We ran PBE+D3 on jadeite (NaAlSi2O6) (C2/c) (-0.75% biaxial strain in the (001) plane) and found that its computed bandgap energy is 5.67 eV.